Computed values

GW (G0W0 from r2SCAN) predicts that LaYO3 (space group No. 74) has a theoretical band gap of 5.7 eV. HSE gives a random solid solution of Ba1.125Sr1.875GeO (space group No. 62) a theoretical band gap of 0.6 eV. HSE06 with spin–orbit coupling predicts that electrons in the conduction band of LaHBr2 (space group No. 194) has a highest power factor over relaxation time (with a coefficient of at least 100 microvolt per K, 300 K) of 5.2 ×10¹⁰ W/(m K² s). r2SCAN with spin–orbit coupling gives La3CuGeS7 (space group No. 173) a undoped conductivity over relaxation time (900 K) of 2.6e-05 ×10¹⁸ per Ω m s. HSE06 with spin–orbit coupling gives BiInS3 (space group No. 62) a undoped conductivity over relaxation time (900 K) of 0.00012 ×10¹⁸ per Ω m s. r²SCAN predicts that Zr5Pt (space group No. 123) has a field gradient Vzz (Pt) of -21.1 ×10²¹ V/m² and a field gradient's asymmetry (Pt) of 0.00. r2SCAN with spin–orbit coupling gives MnCoAl2 (space group I4/mmm) a magnetic anisotropy constant of 0.15 MJ/m³ and a magnetic anisotropy energy of 0.045 meV per magnetic atom. r²SCAN predicts that Ca3Ir4Ge4 (space group I-43m) has a quadrupole coupling size (Ir) of 130 MHz and a highest NQR line (Ir) of 64.9 MHz.